Simulation summary

ZrCo5 (P6/mmm) by r2SCAN meta-GGA -> net moment 1.23 μB per atom
PbHgSe2 (I-42d) by DFT-LDA -> hole mass (harmonic mean over directions) 0.815 m_e
SnBrCl (Cmmm) by GLLB-SC -> mean electron mass 0.33 electron masses
BeCd3S4 (I-42m), +1% uniaxial strain along [110] by HSE06 hybrid DFT -> mean transverse strain -0.329 %
CdLa2MnO6 (R3), R3 order with 43% unlike pairs by HSE06 hybrid DFT -> volume 13.2 Å³ per atom
CaRuPtSi2 (I-4m2) by r²SCAN+rVV10 -> volume 16.8 Å³ per atom
Sr3RuO6 (R-3) by AM05 -> spin polarisation near the Fermi level 72.39 %, largest spin moment on one atom 1.274 μB
CaAu2GeS2Se2 (C2), +2.4% biaxial strain in the (100) plane by HSE06+D3 -> volume 25.5 Å³ per atom
Cr2AlInSe6 (Cm), spins alternating (001) planes by r²SCAN+rVV10 -> density 5.163 g/cm³, mean distance to the nearest neighbour 2.482 Å
In3Al2N2As3 (R3m), +2.4% biaxial strain in the (0001) plane, other dimensions held by SevenNet-0 (machine-learned potential) -> energy relative to the unstrained cell 11.30 meV/atom, mean in-plane stress, positive in tension 3.388 GPa
Ta3TiC4 (Pm-3m) by PET-MAD-S 1.6 (machine-learned potential) -> volume 10.9 Å³ per atom
CaNiO2 (P4/mmm), at 4 GPa by PBEsol+SOC (remark: doubtful) -> net moment 0.11 μB per atom
Co4AgNi (P-6m2) by r2SCAN meta-GGA -> elastic constant C13 95.36 GPa, elastic constant C33 311.1 GPa, elastic constant C44 49.56 GPa, largest spin moment on one atom 1.933 μB, Poisson's ratio (Hill average) 0.319, longitudinal speed of sound in a polycrystal 5.530 km/s
Ta4Rh (I4/m), -1.5% biaxial strain in the (001) plane by DFT (PBEsol) -> density of states within about 0.2 eV of the Fermi level 0.671 states/eV per atom, energy relative to the unstrained cell 7.366 meV/atom, mean in-plane stress, positive in tension -4.785 GPa
ZrAu2 (Cmmm) by PET-OMat-S (machine-learned potential) -> energy of formation -0.56 eV per atom
Cs3RhF6 (C2/m), -2% uniaxial strain along [010] by r2SCAN meta-GGA -> longest distance from Rh to its first shell of neighbours 1.998 Å, mean transverse strain 0.737 %